According to HSE06, neutral Cu in an interstitial position (Cuᵢ) in Br2 Cd1 Cl2 Rb2 [#139] (35-atom simulation cell, with respect to the elemental phases) (remark: doubtful: it includes the strain energy of another functional's geometry) has a defect formation energy of 2.0 eV.

According to HSE06, the (110) surface of MgPt8 [I4/mmm] (5.9 Å film) has a workfunction of 5.5 eV.

At the HISS level, a film, in (010) orientation, of Bi5 Sb7 (~13 Å thick ({11-20} of the parent hexagonal lattice), outermost Sb replaced by P) shows a VBM depth below vacuum of 4.9 eV.

According to PBEsol, Ge substituting for Sn (12-fold site) in Mn3Sn2Se2 [R-3m] (1 in 8) has a lattice parameter a of 5.389 Å, a c of 13.97 Å, a mean distance between the dopant and its 12 nearest neighbours of 2.943 Å and a ΔV/V (per-atom volumes) of -0.885 %.

According to PBEsol, Pt-site Ni (Ni_{Pt}) (next to 2 Pt, 4 Si, 4 Ti and 2 Zr) in Pt2 Si2 Ti1 Zr1 [#26] (substituted fraction x = 1/8) (remark: doubtful: the average over energy may be far from the value at the Fermi level itself, and can even change the other way) has an average DOS within approximately ±0.4 eV of the Fermi level of 0.392 states/eV per atom.

According to optB88-vdW, the (111) facet of vacancy-ordered double perovskite cesium tellurium chloride (film 6.0 angstroms in thickness) has a VBM depth below vacuum of 6.3 eV.

At the GAM level, Ge-site As (As_{Ge}) in α-ThSi2-type lanthanum digermanide [#141] (substituted fraction x = 1/20) shows an average DOS within approximately ±0.4 eV of the Fermi level of 0.663 states/eV per atom.

According to vdW-DF2, Ba4 O1 Zn1 [#63] (remark: doubtful: it includes the strain energy of another functional's geometry) has an E_form of -1.0 eV/atom.

At the LDA level, a neutral W vacancy (site 2 of 2) in W2MoVSe8 [Pmm2] (24-atom cell, from the pure elements) (remark: doubtful: it includes the strain energy of another functional's geometry) shows a defect formation energy of 5.0 eV.

According to WC, the (101) facet of Cr4 Mo1 [#87] (film 10.6 angstroms in thickness) has a workfunction of 4.2 eV.

According to vdW-DF3-opt2, a neutral Te self-interstitial (Teᵢ) in Bi1 Ge1 Sb1 Te4 [#3] (28-atom simulation cell, with respect to the elemental phases) (remark: doubtful: it includes the strain energy of another functional's geometry) has a defect formation energy of 0.5 eV.

At the r²SCAN-L level, a two-dimensional crystal of Ga1 In1 Se1 Te1 (remark: doubtful) shows a VBM depth below vacuum of 5.5 eV.

According to r2SCAN, a neutral Rh-on-Mo antisite defect (Rh_{Mo}) (site 2 of 3) in Mo5 Nb6 Rh1 [#12] (24 atoms/cell) (remark: doubtful: the average over energy may be far from the value at the Fermi level itself, and can even change the other way) has an average DOS within approximately ±0.4 eV of the Fermi level of 0.556 states/eV per atom.

At the SG4 level, the (100) facet of Cu5 Ge1 [#12] (film 7.6 angstroms in thickness) shows a workfunction of 4.1 eV.

At the HSE06 level, Nb substituting for Ti in MgTiPt6 [P4/mmm] (1 in 4) shows an average DOS within approximately ±0.4 eV of the Fermi level of 0.451 states/eV per atom.

At the r2SCAN level, Ag2 Ba2 Ca1 S4 [#12] shows a mean atomic volume of 25 Å³/atom.

At the PBEsol level, Co3 Ti1 [#139] shows a magnetization M of 0.7 Bohr magnetons per atom.

According to HSEsol, the (001) facet of Cu1 Mn4 S8 [#216] (film 4.6 angstroms in thickness) (remark: not the ground state) has a maximum local spin moment of 3.719 μB.

According to LDA, Mg1 O8 Pt3 [#166] has a lowest ω_opt(Γ) (< 0 if imaginary) of 131.2 cm^-1.

At the HSE06 level, the (112̄0) facet of Pt1 Te1 Y2 [#166] (film 6.1 angstroms in thickness) shows a VBM depth below vacuum of 3.3 eV.

According to DD-r²SCANH, Al-site Cd (Cd_{Al}) (site 2 of 4) in Al4 In3 N8 Sc1 [#156] (25% Cd-doped) (remark: doubtful) has a total magnetization of the cell of 0.359 μB and a maximum local spin moment of 0.206 μB.

At the PET-OMAD-S (machine-learned potential) level, BaHfS₃ (barium hafnium sulfide) [#63] shows a G_VRH of 22.60 GPa, a VRH Young's modulus of 60.03 GPa, a Poisson's ratio (Hill) of 0.328, a longitudinal sound speed in the polycrystalline material of 4.056 km/s, an isotropic aggregate VS of 2.052 km/s and a Debye temperature from elastic constants of 232.7 K.

According to HSE06, the (101) facet of CdSe (cadmium selenide) [#136] (film 11.2 angstroms in thickness) has a VBM depth below vacuum of 6.3 eV. Measurements on CdSe (phase not stated) find an ionisation energy of 6.62 eV (photothreshold).

At the optB86b-vdW level, the (001) facet of Au1 Cu2 [#141] (film 23.0 angstroms in thickness) shows a workfunction of 4.9 eV.